Calculated properties

compound	symmetry	case	functional	remark	magnetization M [μB/atom]
FePtNi10	C2/m	-2.4% uniaxial strain along [010]	MGGAC	-	0.92
tetragonal MnSrCs2I2Br4	I4/mmm, No. 139	-	GGA-PBEsol	-	0.50
tetragonal Ga2FeMn	P4/mmm, No. 123	-	GGA-PBEsol	-	1.04
Hf3VP4	P3m1	-	TM	-	0.09
orthorhombic Co4Y2SiGeAs2	Amm2, No. 38	-	GGA-PBEsol	-	0.21
monoclinic VSrP2O8	C2/m, No. 12	-	HSE12s	-	0.08
orthorhombic Pd2Fe2Cr	Fmmm, No. 69	-	rMS-RPBEl	doubtful	0.58
tetragonal MnRb2I4	I4/mmm, No. 139	-1.5% isotropic strain within the (001) plane	r²SCAN+rVV10	-	0.00